First-principles data

MACE-MPA-0 (machine-learned potential) predicts that Ta2O5 [No. 59] has an energy relative to the I4/mmm structure of -124.1 meV/atom.
PET-OMat-S (machine-learned potential) predicts that CaC2-III [C2/m] has an energy relative to the I4/mmm structure of 1.01 meV/atom.
DFT-PBEsol predicts that NaAgO [No. 139] (initialized in the I-4m2 phase) has an energy relative to the I4/mmm structure of 0.00 meV/atom.
DFT-PBE gives SiO2 [No. 141] an energy relative to the I4/mmm structure of 232.0 meV/atom.
WC predicts that Nb2O5 [No. 10] (remark: doubtful: it includes the strain energy of another functional's geometry) has an energy relative to the I4/mmm structure of -117.2 meV/atom.
rSCAN predicts that bcc Cu (remark: doubtful: it includes the strain energy of another functional's geometry) has an energy relative to the I4/mmm structure of 1.13 meV/atom.
PBE+D3 gives BaS2 [No. 64] (remark: doubtful: it includes the strain energy of another functional's geometry) an energy relative to the I4/mmm structure of -33.29 meV/atom.
PET-OMAD-S (machine-learned potential) predicts that HgBr [No. 225] (remark: doubtful: it includes the strain energy of another functional's geometry) has an energy relative to the I4/mmm structure of 238.0 meV/atom.
DFT-PBEsol predicts that VO2 [No. 141] (remark: doubtful: it includes the strain energy of another functional's geometry) has an energy relative to the I4/mmm structure of 37.77 meV/atom.
TPSS predicts that dhcp Pd (remark: doubtful: it includes the strain energy of another functional's geometry) has an energy relative to the I4/mmm structure of -26.17 meV/atom.
WC predicts that CuF [F-43m] (remark: doubtful: it includes the strain energy of another functional's geometry) has an energy relative to the I4/mmm structure of 76.10 meV/atom.
rev-vdW-DF2 gives rocksalt LiCl [No. 225] an energy relative to the I4/mmm structure of -70.98 meV/atom.
PW91 gives NaSn2 [No. 227] (remark: doubtful: it includes the strain energy of another functional's geometry) an energy relative to the I4/mmm structure of 134.5 meV/atom.